## Ga-Zn-O in the amorphous phase (Ga:Zn at. ratio 1:1), Zn atom (neighbours O at 1.89, 1.93, 1.97 and 2.03 Å; nearest metal Zn at 2.96 Å; 5.11 Å from the defect) at an O vacancy holding one H (charge 0; as H on metal; the missing O was bonded to 2 Ga and 1 Zn; nearest metals Ga at 1.9 Å, Ga at 1.9 Å, Zn at 2.0 Å, Ga at 3.6 Å and Ga at 3.6 Å)
LAK on r2SCAN geometries results
remark: not checked against measurements; a learned potential made the glass; it may ionize in a larger cell; the isotropic part lacks core polarization; this form is never the stable one in HSE06
isotropic ⁶⁷Zn hyperfine coupling: 14.5 MHz
principal ⁶⁷Zn hyperfine value (smallest in size): 13.0 MHz
principal ⁶⁷Zn hyperfine value (middle in size): 13.9 MHz
principal ⁶⁷Zn hyperfine value (largest in size): 16.7 MHz

## a-InGaZnO$_4$ (cooling rate 3 K/ps), Zn atom (neighbours O at 1.84, 1.88 and 2.01 Å; nearest metal Ga at 3.13 Å; 2.01 Å from the defect) at an O vacancy (charge +1; the missing O was bonded to 1 In, 1 Ga and 1 Zn; nearest metals In at 2.0 Å, Zn at 2.0 Å, Ga at 2.6 Å, Ga at 3.2 Å and In at 3.8 Å)
HSE06 on r2SCAN geometries results
remark: not checked against measurements; a learned potential made the glass; it may ionize in a larger cell; the isotropic part lacks core polarization; this form is never the stable one in HSE06
isotropic ⁶⁷Zn hyperfine coupling: 36.8 MHz
principal ⁶⁷Zn hyperfine value (smallest in size): 33.6 MHz
principal ⁶⁷Zn hyperfine value (middle in size): 35.6 MHz
principal ⁶⁷Zn hyperfine value (largest in size): 41.1 MHz

## amorphous In-Ga-Zn oxide (In:Ga:Zn = 1:3:6), Zn atom (neighbours O at 1.97, 2.00, 2.05, 2.08 and 2.15 Å; nearest metal Zn at 2.78 Å; 4.03 Å from the defect) at interstitial H (charge 0; as H on metal; nearest metals Zn at 1.7 Å, Zn at 1.7 Å, Zn at 2.6 Å, Zn at 3.3 Å and Ga at 3.4 Å)
LAK on r2SCAN geometries results
remark: a learned potential made the glass; the structure isn't a minimum in HSE06; the isotropic part lacks core polarization; this form is never the stable one in HSE06
isotropic ⁶⁷Zn hyperfine coupling: -17.1 MHz
principal ⁶⁷Zn hyperfine value (smallest in size): -15.4 MHz
principal ⁶⁷Zn hyperfine value (middle in size): -15.8 MHz
principal ⁶⁷Zn hyperfine value (largest in size): -20.2 MHz

## amorphous In-Ga-Zn oxide (In:Ga:Zn = 1:1:2), Zn atom (neighbours O at 1.89, 1.92 and 1.97 Å; nearest metal Zn at 2.69 Å; 2.05 Å from the defect) at an O vacancy holding one H (charge 0; as H on metal; the missing O was bonded to 2 In and 2 Zn; nearest metals In at 1.9 Å, Zn at 2.0 Å, Zn at 2.2 Å, In at 2.7 Å and Zn at 3.5 Å)
LAK on r2SCAN geometries results
remark: not checked against measurements; a learned potential made the glass; the isotropic part lacks core polarization; this form is never the stable one in HSE06
isotropic ⁶⁷Zn hyperfine coupling: -17.7 MHz
principal ⁶⁷Zn hyperfine value (smallest in size): -10.9 MHz
principal ⁶⁷Zn hyperfine value (middle in size): -19.5 MHz
principal ⁶⁷Zn hyperfine value (largest in size): -22.7 MHz

## Ga-Zn-O in the amorphous phase (Ga:Zn at. ratio 1:2), Zn atom (neighbours O at 1.89, 1.94, 1.95 and 1.96 Å; nearest metal Ga at 3.06 Å; 3.94 Å from the defect) at an O vacancy holding one H (charge 0; as H on metal; the missing O was bonded to 3 Ga; nearest metals Ga at 1.7 Å, Ga at 1.9 Å, Ga at 2.1 Å, Zn at 2.6 Å and Zn at 3.4 Å)
HSE06 on r2SCAN geometries results
remark: not checked against measurements; a learned potential made the glass; it may ionize in a larger cell; the isotropic part lacks core polarization; this form is never the stable one in HSE06
isotropic ⁶⁷Zn hyperfine coupling: 9.7 MHz
principal ⁶⁷Zn hyperfine value (smallest in size): 9.1 MHz
principal ⁶⁷Zn hyperfine value (middle in size): 9.2 MHz
principal ⁶⁷Zn hyperfine value (largest in size): 10.9 MHz

## amorphous In-Zn oxide (In:Zn = 1:5), Zn atom (neighbours O at 1.93, 1.98, 2.01 and 2.11 Å; H at 1.67 Å; nearest metal In at 2.95 Å; 1.67 Å from the defect) at interstitial H (charge 0; as H on metal; nearest metals Zn at 1.7 Å, Zn at 1.7 Å, Zn at 2.4 Å, Zn at 2.5 Å and Zn at 2.9 Å)
DFT-r2SCAN results
remark: a learned potential made the glass; the structure isn't a minimum in HSE06; the isotropic part lacks core polarization; this form is never the stable one in HSE06
isotropic ⁶⁷Zn hyperfine coupling: -45.6 MHz
principal ⁶⁷Zn hyperfine value (smallest in size): -25.9 MHz
principal ⁶⁷Zn hyperfine value (middle in size): -49.7 MHz
principal ⁶⁷Zn hyperfine value (largest in size): -61.4 MHz

## Ga-Zn-O in the amorphous phase (Ga:Zn at. ratio 1:5), Zn atom (neighbours O at 1.93, 1.98, 1.98 and 1.99 Å; nearest metal Zn at 2.89 Å; 4.16 Å from the defect) at interstitial H (charge 0; as H on metal; nearest metals Zn at 1.7 Å, Zn at 1.8 Å, Zn at 3.1 Å, Zn at 3.3 Å and Ga at 3.3 Å)
LAK on r2SCAN geometries results
remark: a learned potential made the glass; the structure isn't a minimum in HSE06; the isotropic part lacks core polarization; this form is never the stable one in HSE06
isotropic ⁶⁷Zn hyperfine coupling: -16.6 MHz
principal ⁶⁷Zn hyperfine value (smallest in size): -13.1 MHz
principal ⁶⁷Zn hyperfine value (middle in size): -16.3 MHz
principal ⁶⁷Zn hyperfine value (largest in size): -20.3 MHz

## amorphous oxide with a metal composition of In:Ga:Zn = 1:1:4, Zn atom (neighbours O at 1.95, 1.96, 1.97 and 2.01 Å; H at 1.77 Å; nearest metal Zn at 2.92 Å; 1.77 Å from the defect) at interstitial H (charge 0; as H on metal; nearest metals Zn at 1.8 Å, Zn at 2.0 Å, In at 2.4 Å, Zn at 2.6 Å and In at 3.0 Å)
LAK on r2SCAN geometries results
remark: a learned potential made the glass; the structure isn't a minimum in HSE06; the isotropic part lacks core polarization; this form is never the stable one in HSE06
isotropic ⁶⁷Zn hyperfine coupling: -53.4 MHz
principal ⁶⁷Zn hyperfine value (smallest in size): -35.1 MHz
principal ⁶⁷Zn hyperfine value (middle in size): -54.9 MHz
principal ⁶⁷Zn hyperfine value (largest in size): -70.2 MHz

## amorphous oxide with a metal composition of In:Ga:Zn = 1:2:1, Zn atom (neighbours O at 1.96, 1.96, 1.99 and 2.07 Å; nearest metal Ga at 3.00 Å; 4.67 Å from the defect) at an O vacancy (charge +1; the missing O was bonded to 1 In and 2 Ga; nearest metals Ga at 1.8 Å, Ga at 2.3 Å, In at 3.3 Å, In at 3.3 Å and Ga at 3.5 Å)
HSE06 on r2SCAN geometries results
remark: not checked against measurements; a learned potential made the glass; the isotropic part lacks core polarization; this form is never the stable one in HSE06
isotropic ⁶⁷Zn hyperfine coupling: 20.9 MHz
principal ⁶⁷Zn hyperfine value (smallest in size): 20.1 MHz
principal ⁶⁷Zn hyperfine value (middle in size): 20.3 MHz
principal ⁶⁷Zn hyperfine value (largest in size): 22.2 MHz

## amorphous oxide with a metal composition of In:Ga:Zn = 2:1:3, Zn atom (neighbours O at 1.87, 1.88 and 1.96 Å; nearest metal Ga at 2.96 Å; 2.08 Å from the defect) at an O vacancy (charge +1; the missing O was bonded to 2 In and 2 Zn; nearest metals In at 1.9 Å, Zn at 2.1 Å, In at 2.4 Å, Zn at 2.5 Å and Zn at 3.5 Å)
DFT-r2SCAN results
remark: not checked against measurements; a learned potential made the glass; the isotropic part lacks core polarization; this form is never the stable one in HSE06
isotropic ⁶⁷Zn hyperfine coupling: 26.6 MHz
principal ⁶⁷Zn hyperfine value (smallest in size): 18.9 MHz
principal ⁶⁷Zn hyperfine value (middle in size): 24.8 MHz
principal ⁶⁷Zn hyperfine value (largest in size): 36.0 MHz

## Ga-Zn-O in the amorphous phase (Ga:Zn at. ratio 2:1), metal with the most spin at interstitial H (charge 0; with a neutral H atom or a hole on O)
LAK on r2SCAN geometries results
remark: a learned potential made the glass; the isotropic part lacks core polarization; such forms are almost never the stable ones; some sites aren't minima in HSE06
isotropic ⁶⁷Zn hyperfine coupling (mean over 4 sites where that is Zn): -60.0 MHz
isotropic ⁶⁷Zn hyperfine coupling (lowest of 4 sites where that is Zn): -87.0 MHz
isotropic ⁶⁷Zn hyperfine coupling (highest of 4 sites where that is Zn): -46.0 MHz
scatter (1σ) of the isotropic ⁶⁷Zn hyperfine coupling (over 4 sites where that is Zn): 19 MHz

## In-Zn-O in the amorphous phase (In:Zn at. ratio 1:1), Zn atom (neighbours O at 1.93, 1.95 and 2.06 Å; H at 1.71 Å; nearest metal Zn at 2.82 Å; 1.71 Å from the defect) at an O vacancy holding two H (charge +1; as two H on metals; the missing O was bonded to 2 In and 1 Zn; nearest metals Zn at 1.8 Å, In at 2.1 Å, In at 2.2 Å, In at 3.2 Å and In at 3.4 Å)
HSE06 on r2SCAN geometries results
remark: a learned potential made the glass; the structure isn't a minimum in HSE06; the isotropic part lacks core polarization; this form is never the stable one in HSE06
isotropic ⁶⁷Zn hyperfine coupling: -6.9 MHz
principal ⁶⁷Zn hyperfine value (smallest in size): 11.6 MHz
principal ⁶⁷Zn hyperfine value (middle in size): -12.5 MHz
principal ⁶⁷Zn hyperfine value (largest in size): -19.9 MHz

## Ga-Zn-O in the amorphous phase (Ga:Zn at. ratio 5:1), Zn atom (neighbours O at 1.93, 1.96, 2.02 and 2.24 Å; nearest metal Ga at 2.89 Å; 4.42 Å from the defect) at an O vacancy holding one H (charge 0; as H on metal; the missing O was bonded to 3 Ga; nearest metals Ga at 1.9 Å, Ga at 1.9 Å, Ga at 2.0 Å, Ga at 3.6 Å and Zn at 3.7 Å)
LAK on r2SCAN geometries results
remark: not checked against measurements; a learned potential made the glass; the isotropic part lacks core polarization; this form is never the stable one in HSE06
isotropic ⁶⁷Zn hyperfine coupling: 15.0 MHz
principal ⁶⁷Zn hyperfine value (smallest in size): 14.2 MHz
principal ⁶⁷Zn hyperfine value (middle in size): 14.3 MHz
principal ⁶⁷Zn hyperfine value (largest in size): 16.5 MHz